Simulation summary

| Crystal | System | Theory | Remark | Result |
|---|---|---|---|---|
| S at the coincidence interface of Rh(111) with Si-terminated 3C-SiC(111) | one solute atom per 0.75 nm², matched at 4:3 surface cells, rotated by 30°, SiC strained by 0.7% and 0.7% | r2SCAN meta-GGA | this method missed its lab check; an idealized interface, with no sites tried inside the SiC; the conductor would break within itself first | Rice-Wang embrittlement energy per solute atom, signed negative for embrittlers and positive for cohesion enhancers, solute ending up on the Rh fracture surface -2.78 eV; ΔW_sep per unit area, solute staying with the Rh slab on separation -0.59 J m⁻² |
| pair of neutral Ga and In atoms in vacuum | lowest electronic state found, classical scattering by the repulsive part of the potential, by centre-of-mass energy | scalar-relativistic Hartree-Fock | not checked against measurements | σ_MT(E = 100 eV) 4.51 Å²; σ_MT(E = 300 eV) 2.90 Å²; σ_MT(E = 1000 eV) 1.58 Å²; σ_MT(E = 3000 eV) 0.830 Å² |
| β-Si3N4(0001) with 6.0 NH2 and 6.0 NH per nm² | recoil ejection of NH2 from the surface, kick along the outward normal to the group NH2 as a whole, which has 1 N-Si bond to the surface and whose N lies 0.86 Å below the highest atom, 1.50 nm² cell at 0 K | r2SCAN meta-GGA | - | bond length d_N–Si to the substrate before the impulse 1.73 Å; mean N-H bond length within the group (before the kick) 1.01 Å; total Bader charge of the group before recoil -0.77 e; Bader effective charge of the struck nitrogen atom before momentum transfer -1.65 e; mean partial charge from Bader analysis on the silicon attached to it before momentum transfer 3.08 e |
| amorphous GaZnO_x (Ga/Zn = 1/1) | O atom (neighbours Ga at 1.85 Å (which has 4 O), Zn at 1.98 Å (4 O), Zn at 2.05 Å (5 O); H at 2.24 Å; 2.24 Å from the defect) at interstitial H (charge 0; as H on metal; nearest metals Zn at 1.7 Å, Zn at 1.9 Å, Ga at 3.1 Å, Zn at 3.4 Å and Ga at 3.6 Å) | r2SCAN meta-GGA | a learned potential made the glass; the structure isn't a minimum in HSE06; this form is never the stable one in HSE06 | s-like net spin within the atom's PAW radius 0.007 electrons; p-projected spin density integrated over the atomic PAW sphere 0.179 electrons |
| amorphous SiO2 with a surface OH density of 4.1 nm⁻² | N atom (in C6H20AlN3; bonded to H, 2 C and Al) of reacted Al(NMe2)3 (turned into C6H20AlN3 (with H2 from the slab, on O)), coverage 0.69 per nm² | r2SCAN ΔSCF on r2SCAN+rVV10 geometries | not checked against measurements; one small patch, and a learned potential made the glass; the surface is metastable, as it has a lower form; other products may be lower | ΔE_B(N 1s) relative to N bonded to 2 C and Al in Al(NMe2)3(g) 3.28 eV; initial-state part of the N 1s shift (relative to N bonded to 2 C and Al in gaseous Al(NMe2)3) 3.60 eV; final-state (screening) part of the N 1s shift (relative to N bonded to 2 C and Al in gaseous Al(NMe2)3) -0.32 eV |
| the reaction CH3C(N)CHO* → CH3C(N)CO* + H* on Cu(111) | - | optB88-vdW//rev-vdW-DF2 | the same calculation in rev-vdW-DF2 missed its lab check | activation energy (E_a) relative to the adsorbed reactant state 1.12 eV |
| gas-phase reaction Al(CH3CH(CH2)CH3)2(Me-amd) → Al(CH3NC(CH2)NCH3)(CH3CH(CH2)CH3) + CH3CH(CH3)CH3 | Me-amd: N,N'-dimethylacetamidinate | transition-state theory on r2SCAN-D4//PBE0-D3(BJ) with Lindemann falloff | the same calculation in ωB97M-V missed its lab check on main-group rates | base-10 logarithm of the reaction rate constant in s⁻¹ at 300 °C in N2 at 100 Pa -9.8 |
| the gas-phase reaction SiPh4 → SiPh3 + Ph | - | ωB97M-V//PBE0-D3(BJ) | not checked against measurements | bond-breaking enthalpy at 298 K 431.0 kJ mol⁻¹; Gibbs free energy change of the reaction at 298 K and 1 bar 370 kJ mol⁻¹; Gibbs free energy change of the reaction at 500 K and 1 bar 326 kJ mol⁻¹; Gibbs free energy change of the reaction at 700 K and 1 bar 283 kJ mol⁻¹ |